First-principles data

amorphous HfO2 with 6.7 F per nm², methoxo(methyl)bis(methylcyclopentadienyl)hafnium adsorbed, 1.19 nm² cell
functional: r2SCAN+rVV10
remark: one patch of a glass that a learned potential made; the slab has a lower form
shortest O–Hf distance between the molecule and the surface (O in the molecule, Hf in the surface): 2.28 Å
maximum Hf-O bond strain in the molecule on adsorption: 8 %
sum of the Bader net atomic charges over the adsorbed molecule: 0.10 e